DFT results

r²SCAN+rVV10 gives Ga2PTe [R3m] a formation energy from the elements of -0.40 eV/atom.